Simulation summary

compound  space group  functional  onset of direct absorption at 1 per μm [eV]  theoretical onset above band gap [eV]  onset of direct absorption at 10 per μm [eV]  direct absorption at 589 nm [per μm]  efficiency of an ideal solar cell 0.5 μm thick by direct absorption [%]
SrFeF5  P21/c  r2SCAN+U shifted to the HSE06 gap  5.31  0.01  6.10  0.00  0.0